compound  functional  remark  Ead, free-atom reference (negative for exothermic adsorption) [eV]
Ni adatom on Ni(111)  RPBE  the same calculation in r2SCAN+rVV10 missed its lab check on metal adatoms  -3.113